DFT (LDA) predicts that tetragonal SnIn2Ti5(100) surface in I4/mmm (d_slab = 4.1 Å) (remark: doubtful: it includes the strain energy of another functional's geometry) has an E_surf of 1.70 J/m2.